Calculated properties

* wurtzite MgS [P6_3mc]: r2SCAN distance to the next valence band 0.03 eV
* orthorhombic LaPO4 [Cmcm]: r2SCAN distance to the next valence band 0.00 eV
* cubic HgIr2S4 [Fd-3m]: r2SCAN distance to the next valence band 0.00 eV
* monoclinic NaBaPS4 [P2_1/m]: r²SCAN+rVV10 distance to the next valence band 0.09 eV
* CsTaTeO6 [P312]: r2SCAN distance to the next valence band 0.26 eV
* monoclinic Ba2GeO4 [P2_1/m]: r2SCAN distance to the next valence band 0.05 eV
* monoclinic Li3Tb2YS6 [C2/m]: r2SCAN distance to the next valence band 0.08 eV
* tetragonal SrThNb2O8 [I-4]: r2SCAN distance to the next valence band 0.00 eV